## MoRu3V2 in P4/mmm, neutral antisite vanadium on the Ru sublattice (14-fold site), 24-atom cell, μi = μi(pure element)
HSE results
remark: doubtful: it includes the strain energy of another functional's geometry
ΔEf: -0.96 eV